Calculated properties

Compound & Symmetry & Case & Method & Remark & Result \\
\hline
monoclinic HfO2(001) on amorphous SiO2 & - & O atom (bonded to 1 O at 1.44 Å, 1 Hf at 2.06 Å and 1 Y at 2.44 Å; bonded to the added Y; 0.6 Å into the monoclinic HfO2 from the interface) at Y on Hf's site (charge +1; 1.0 Å into the monoclinic HfO2 from the interface) in a stack & r2SCAN ΔSCF on HSE06 geometries & atoms' shifts narrowly missed their lab check; one small model of the interface; a final state kept from drawing electrons into an empty level & O 1s XPS chemical shift from the mean line inside the monoclinic HfO$_2$ layer of the defect-free stack 2.64 eV \\
amorphous Ga2O3 & - & O atom (of a hydroxyl; neighbours Ga at 1.89 Å (which has 4 O), Ga at 2.00 Å (4 O); H at 1.035 Å; 1.03 Å from the defect) at an O vacancy holding two H (charge +2; as one H on metal and a hydroxyl; the missing O was bonded to 3 Ga; nearest metals Ga at 1.8 Å, Ga at 1.8 Å, Ga at 2.3 Å, Ga at 2.9 Å and Ga at 3.3 Å) & LAK ΔSCF on r2SCAN geometries & a learned potential made the glass; without the cell's charged background, about 0.2 eV higher per unit of positive charge & E$_B$(O 1s) − ⟨E$_B$(O 1s, defect-free film)⟩ 0.81 eV \\
amorphous HfO2 with 6.7 OH per nm² & - & O atom (in C7H12HfNO; bonded to H and Hf, and to Hf of the surface) of the adsorbed product of the step O-Hf(C5H5)(NMe2)2* + H2O → O-Hf(C5H5)(NMe2)(OH)* + HNMe2 (earlier: HfCp(NMe2)3 binds at O-H and loses NMe2 as HNMe2), coverage 0.84 per nm² & HSE06 ΔSCF on r2SCAN+rVV10 geometries & not checked against measurements; one small patch, and a learned potential made the glass; the product may have lower forms & O 1s chemical shift referenced to the oxygen atom bonded to 2 H in the free H$_2$O molecule -3.54 eV \\
rutile GeO$_2$ & P4$_2$/mnm, #136 & As–vacancy complex (As$_{\mathrm{Ge}}$–Vac$_{\mathrm{O}}$), charge -1, atom: O with 2 Ge at 1.85 to 1.86 Å and 1 As at 2.01 Å, 2.0 Å from the defect & HSE06 ΔSCF on r2SCAN geometries & such values missed their lab check & change in oxygen 1s binding energy from its perfect-crystal value -0.97 eV \\
amorphous InGaZnO_x (In/Ga/Zn molar ratio 1/4/1) & - & O atom (neighbours Ga at 1.85 Å (which has 4 O), Ga at 1.91 Å (4 O), Ga at 2.05 Å (4 O); 2.38 Å from the defect) at an O vacancy holding two H (charge 0; as two H on metals; the missing O was bonded to 3 Ga and 1 Zn; nearest metals Ga at 1.7 Å, Ga at 2.0 Å, Ga at 2.4 Å, Zn at 2.7 Å and Ga at 3.5 Å) & LAK ΔSCF on r2SCAN geometries & not checked against measurements; a learned potential made the glass & E$_B$(O 1s) − ⟨E$_B$(O 1s, defect-free film)⟩ 0.59 eV \\
α-cristobalite SiO2(101) with 4.9 single silanols per nm² & - & O atom (in C3H9O5Si; bonded to C and Si; accepting an H bond from O; one of 2 alike) of the adsorbed product of the step O-SiMe(OMe)2* + O3 → O-Si(OMe)2(OOOMe)* (earlier: SiMe(OMe)3 binds at O-H and loses OMe as MeOH), coverage 0.61 per nm² & HSE06 ΔSCF on r2SCAN+rVV10 geometries & not checked against measurements; the product may have lower forms & core-level O 1s binding-energy shift (relative to O bonded to C and Si in gaseous SiMe(OMe)3) 0.71 eV \\
La$_2$O$_3$(0001) (hexagonal, hydroxylated, 10.0 OH/nm²) & - & surface O atom (bonded to H and 2 La; 0.1 Å above the adsorbate-free surface's top heavy atom) beside the adsorbed product of the step O-Zr(NEtMe)3* + H2O → O-Zr(NEtMe)2(OH)* + HNEtMe (earlier: Zr(NEtMe)4 binds at O-H and loses NEtMe as HNEtMe), adsorbed at an areal density of 0.83/nm² & HSE06 ΔSCF on r2SCAN+rVV10 geometries & its lab check passed, but had no case like this; one of several forms of this termination; the surface is metastable, as it has a lower form; the substrate's O line converged slowly; the product may have lower forms; a little less sure, as it converged slowly & O 1s binding energy shift relative to the substrate peak 2.36 eV \\